MS2 run on NbNi6Sc [#25] finished: calculated bandgap = 0.00 eV
r2SCAN run on N5O2Zr5 [#12], interstitial aluminum atom finished: binding energy Eb of one inserted Al atom = -3.05 eV, voltage for inserting one aluminum atom = -1.02 V, ΔV on adding one Al atom = 14.5 Å^3, M_tot(host cell + one Al atom) − M_tot(host cell) = 0.00 μ_B